First-principles data

r²SCAN+rVV10 gives Cs2RbEuCl6 [R-3m] a closest Eu–Cl contact distance of 2.67 Å, a closest Rb–Cl contact distance of 3.14 Å and a closest Cs–Cl contact distance of 3.56 Å. DFT-r2SCAN predicts that RbAcGeO<sub>4</sub> [P2<sub>1</sub>/m] has a closest Ge–O contact distance of 1.75 Å, a closest Ac–O contact distance of 2.51 Å and a closest Rb–O contact distance of 2.96 Å. DFT-r2SCAN predicts that NdMnSbO [P4/nmm] has a closest Nd–O contact distance of 2.37 Å and a closest Mn–Sb contact distance of 2.72 Å. DFT-r2SCAN predicts that Zr<sub>2</sub>Cr<sub>4</sub>Fe<sub>3</sub>C<sub>3</sub> [C2/c] has a closest Cr–C contact distance of 1.94 Å, a closest Zr–C contact distance of 2.30 Å and a minimum Fe–Fe interatomic distance of 2.54 Å. DFT-r2SCAN gives Ti<sub>5</sub>NiGa<sub>4</sub> [P4/mmm] a closest Ti–Ni contact distance of 2.62 Å, a minimum Ga–Ga interatomic distance of 2.78 Å and a minimum Ti–Ti interatomic distance of 2.78 Å. DFT-r2SCAN gives Li<sub>3</sub>Ce<sub>2</sub>NpSe<sub>6</sub> [C2/m] a closest Li–Se contact distance of 2.88 Å, a closest Np–Se contact distance of 2.94 Å and a closest Ce–Se contact distance of 2.97 Å. DFT-r2SCAN predicts that α-EuB<sub>2</sub>O<sub>4</sub> has a closest B–O contact distance of 1.33 Å and a closest Eu–O contact distance of 2.51 Å. r²SCAN+rVV10 gives C<sub>2</sub>H<sub>3</sub>MnN<sub>9</sub>O [P2<sub>1</sub>/c] a closest O–H contact distance of 0.99 Å, a closest N–H contact distance of 1.03 Å, a minimum N–N interatomic distance of 1.29 Å, a closest C–N contact distance of 1.33 Å and a closest Mn–O contact distance of 2.17 Å. DFT-r2SCAN predicts that Sr<sub>2</sub>Pd<sub>5</sub>Ag<sub>5</sub> [Pmmm] has a closest Pd–Ag contact distance of 2.74 Å, a minimum Ag–Ag interatomic distance of 2.78 Å and a closest Sr–Ag contact distance of 3.15 Å. r²SCAN+rVV10 gives C<sub>18</sub>H<sub>4</sub>Cl<sub>4</sub>N<sub>4</sub>S<sub>4</sub> [P-1] a closest C–H contact distance of 1.08 Å, a closest C–N contact distance of 1.30 Å, a minimum C–C interatomic distance of 1.35 Å, a closest C–Cl contact distance of 1.72 Å and a closest C–S contact distance of 1.74 Å. r²SCAN+rVV10 gives CsRb<sub>2</sub>PuBr<sub>5</sub> [Immm] a closest Pu–Br contact distance of 2.85 Å, a closest Rb–Br contact distance of 3.36 Å and a closest Cs–Br contact distance of 3.99 Å. DFT-r2SCAN predicts that AgAsS2O8 [R-3] has a closest S–O contact distance of 1.45 Å, a closest As–O contact distance of 2.14 Å and a closest Ag–O contact distance of 2.81 Å. DFT-r2SCAN predicts that Ca<sub>2</sub>Rh<sub>3</sub> [Cmce] has a minimum Rh–Rh interatomic distance of 2.52 Å and a closest Ca–Rh contact distance of 3.04 Å. DFT-r2SCAN gives Zn3(VO)2(PO4)4 [Fmm2] a closest P–O contact distance of 1.48 Å, a closest V–O contact distance of 1.56 Å and a closest Zn–O contact distance of 1.88 Å. r²SCAN+rVV10 predicts that C14H8AgN5 [C2/c, no. 15] has a closest C–H contact distance of 1.08 Å, a closest C–N contact distance of 1.16 Å, a minimum C–C interatomic distance of 1.38 Å and a closest Ag–N contact distance of 2.20 Å. r²SCAN+rVV10 predicts that BiAlTeCl<sub>4</sub> [I-4] has a closest Al–Cl contact distance of 2.12 Å and a closest Bi–Te contact distance of 2.97 Å. r²SCAN+U gives TlBi<sub>2</sub>FeO<sub>6</sub> [P2<sub>1</sub>/c] a closest Fe–O contact distance of 2.03 Å, a closest Bi–O contact distance of 2.20 Å and a closest Tl–O contact distance of 2.28 Å. DFT-r2SCAN predicts that RbCr<sub>2</sub>PaO<sub>8</sub> [C2/m] has a closest Cr–O contact distance of 1.59 Å, a closest Pa–O contact distance of 2.13 Å and a closest Rb–O contact distance of 3.07 Å. DFT-r2SCAN gives Na<sub>2</sub>DyBiS<sub>4</sub> [P2/m] a closest Dy–S contact distance of 2.76 Å, a closest Bi–S contact distance of 2.82 Å and a closest Na–S contact distance of 2.89 Å. DFT-r2SCAN gives Ta<sub>6</sub>FeRu [I4/mmm] a closest Ta–Fe contact distance of 2.74 Å, a closest Ta–Ru contact distance of 2.74 Å and a minimum Ta–Ta interatomic distance of 2.83 Å. DFT-r2SCAN gives NaPtCd<sub>2</sub> [Fm-3m] a closest Na–Cd contact distance of 2.89 Å and a closest Pt–Cd contact distance of 2.89 Å. DFT-r2SCAN gives Nb5Si3B [P63/mcm] a closest Nb–B contact distance of 2.30 Å, a minimum Nb–Nb interatomic distance of 2.63 Å and a closest Nb–Si contact distance of 2.67 Å. r²SCAN+rVV10 gives Rb<sub>2</sub>CaHg<sub>2</sub>Se<sub>4</sub> [C2/m] a closest Hg–Se contact distance of 2.58 Å, a closest Ca–Se contact distance of 2.96 Å and a closest Rb–Se contact distance of 3.53 Å. r²SCAN+U predicts that CoAuF<sub>5</sub> [C2/c] has a closest Au–F contact distance of 1.94 Å and a closest Co–F contact distance of 1.95 Å. r²SCAN+rVV10 gives Rb2TlAgCl4 [Cmcm, no. 63] a closest Ag–Cl contact distance of 2.59 Å, a closest Rb–Cl contact distance of 3.10 Å and a closest Tl–Cl contact distance of 3.25 Å. DFT-r2SCAN gives Y<sub>3</sub>SiS<sub>2</sub> [Immm] a closest Y–Si contact distance of 2.81 Å and a closest Y–S contact distance of 2.82 Å. DFT-r2SCAN predicts that ScGa<sub>2</sub> [I4<sub>1</sub>/amd] has a minimum Ga–Ga interatomic distance of 2.75 Å and a closest Sc–Ga contact distance of 2.79 Å. r²SCAN+U predicts that Bi<sub>2</sub>FeTiO<sub>6</sub> [P2<sub>1</sub>/c] has a closest Ti–O contact distance of 1.98 Å, a closest Fe–O contact distance of 2.06 Å and a closest Bi–O contact distance of 2.26 Å. DFT-r2SCAN predicts that ScPd3In2 [P-3m1] has a closest Pd–In contact distance of 2.78 Å and a closest Sc–Pd contact distance of 2.82 Å. r²SCAN+U gives ZnFeNpO<sub>6</sub> [P-31c] a closest Np–O contact distance of 2.02 Å, a closest Fe–O contact distance of 2.04 Å and a closest Zn–O contact distance of 2.09 Å. DFT-r2SCAN predicts that Ag<sub>2</sub>ZnAl<sub>2</sub> [C2/c] has a closest Ag–Zn contact distance of 2.71 Å and a closest Zn–Al contact distance of 2.74 Å. DFT-r2SCAN predicts that Ti<sub>8</sub>C<sub>3</sub>ON<sub>3</sub> [R-3m] has a closest Ti–O contact distance of 2.11 Å, a closest Ti–C contact distance of 2.12 Å and a closest Ti–N contact distance of 2.13 Å.